DFT results

When the gas-phase oxidative addition RuCl4 + NH3 → RuH(NH2)Cl4 is calculated with ωB97X-D3(BJ), the separation between the N and H atoms of the second reactant's reacting bond is 1.01 Å, the Mayer bond order (MBO) of the reactive N–H bond in the second reactant is 1.00 and the nitrogen partial charge in reactant 2 (Hirshfeld scheme) is -0.33 e.

We ran ωB97X-D3(BJ) on the reactant complex of the gas-phase oxidative addition Rh(hfac)(CO) + NH3 → RhH(hfac)(NH2)(CO) (singlet; hfac: hexafluoroacetylacetonate) and found that its N-H internuclear distance for the bond broken in going from reactants to products is 1.02 Å, its Mayer bond index of the N-H bond that the reaction cleaves is 0.96, its r(Rh–N) for the bond made in the reaction is 2.08 Å, its Rh–N Mayer BO (bond made in the reaction) is 0.57, its r(Rh–H) for the bond made in the reaction is 2.55 Å and its Rh–H Mayer BO (bond made in the reaction) is 0.00.

When gaseous NH2Br⁺ (doublet, cation of: bromoamine) is calculated with ωB97X-D3(BJ), the center-to-ligand N-H separation is 1.018 Å, the distance between the nitrogen and bromine atoms is 1.734 Å, the Br–N–H interatomic angle is 120 degrees and the angle H-N-H is 121 degrees.

We ran ωB97X-D3(BJ) on the gas-phase oxidative addition MoCp(CO)(NO) + NH3 → MoH(NH2)Cp(CO)(NO) and found that its product N-H distance for the bond that was broken is 3.57 Å, its Mayer bond order (MBO) of the cleaved N–H bond in the product is 0.00, its length of the new molybdenum–nitrogen bond in the reaction product is 2.10 Å, its Mayer bond order of the product's new molybdenum–nitrogen bond is 0.97, its length of the new molybdenum–hydrogen bond in the reaction product is 1.69 Å and its Mayer bond order of the product's new molybdenum–hydrogen bond is 0.78.

We ran ωB97X-D3(BJ) on the transition state of the gas-phase oxidative addition Ru(CH3)Cp(CO) + NH3 → RuH(CH3)(NH2)Cp(CO) (singlet path) and found that its length of the breaking N–H bond is 1.59 Å, its Mayer bond order for the N-H bond being cleaved is 0.30, its forming Ru–N bond length is 2.13 Å, its BO_Mayer(Ru–N) of the forming bond is 0.63, its forming Ru–H bond length is 1.58 Å and its BO_Mayer(Ru–H) of the forming bond is 0.59.

We ran ωB97X-D3(BJ) on the transition state of the gas-phase oxidative addition MoCl4 + NH3 → MoH(NH2)Cl4 (singlet path) and found that its length of the breaking N–H bond is 1.44 Å, its Mayer bond order for the N-H bond being cleaved is 0.29, its forming Mo–N bond length is 1.99 Å, its BO_Mayer(Mo–N) of the forming bond is 0.99, its forming Mo–H bond length is 1.65 Å and its BO_Mayer(Mo–H) of the forming bond is 0.62.

When gaseous NHF2 (name: difluoroamine) is calculated with ωB97X-D3(BJ), the distance between the nitrogen and hydrogen atoms is 1.027 Å, the center-to-ligand N-F separation is 1.386 Å, the angle F-N-F is 104 degrees and the F–N–H interatomic angle is 101 degrees.

When the gas-phase oxidative addition Ir(acac) + NH3 → IrH(acac)(NH2) (acac: acetylacetonate) is calculated with ωB97X-D3(BJ), the product N-H distance for the bond that was broken is 2.38 Å, the Mayer bond order (MBO) of the cleaved N–H bond in the product is 0.02, the length of the new iridium–nitrogen bond in the reaction product is 1.88 Å, the Mayer bond order of the product's new iridium–nitrogen bond is 1.26, the length of the new iridium–hydrogen bond in the reaction product is 1.55 Å and the Mayer bond order of the product's new iridium–hydrogen bond is 0.98.

We ran ωB97X-D3(BJ) on the gas-phase oxidative addition MoCp2 + NH3 → MoH(NH2)Cp2 and found that its product N-H distance for the bond that was broken is 2.37 Å, its Mayer bond order (MBO) of the cleaved N–H bond in the product is 0.00, its length of the new molybdenum–nitrogen bond in the reaction product is 2.08 Å, its Mayer bond order of the product's new molybdenum–nitrogen bond is 0.96, its length of the new molybdenum–hydrogen bond in the reaction product is 1.66 Å and its Mayer bond order of the product's new molybdenum–hydrogen bond is 0.82.

When gaseous NH⁺ (doublet, cation of: imidogen) is calculated with ωB97X-D3(BJ) (remark: a ground state's spin is unsure), the distance between the nitrogen and hydrogen atoms is 1.080 Å.

We ran ωB97X-D3(BJ) on the gas-phase IrCl(CO)$_{2}$ + NH$_{3}$ → IrH(NH$_{2}$)Cl(CO)$_{2}$ oxidative addition transition state (singlet path) and found that its length of the breaking N–H bond is 1.66 Å, its Mayer bond order for the N-H bond being cleaved is 0.31, its forming Ir–N bond length is 2.00 Å, its BO_Mayer(Ir–N) of the forming bond is 0.77, its forming Ir–H bond length is 1.60 Å and its BO_Mayer(Ir–H) of the forming bond is 0.71.

We ran ωB97X-D3(BJ) on the gas-phase oxidative addition Ir(hfac)(CO) + NH3 → IrH(hfac)(NH2)(CO) (hfac: hexafluoroacetylacetonate) (remark: a species has a lower, rearranged form) and found that its product N-H distance for the bond that was broken is 2.98 Å, its Mayer bond order (MBO) of the cleaved N–H bond in the product is 0.06, its length of the new iridium–nitrogen bond in the reaction product is 1.92 Å, its Mayer bond order of the product's new iridium–nitrogen bond is 1.13, its length of the new iridium–hydrogen bond in the reaction product is 1.55 Å and its Mayer bond order of the product's new iridium–hydrogen bond is 0.94.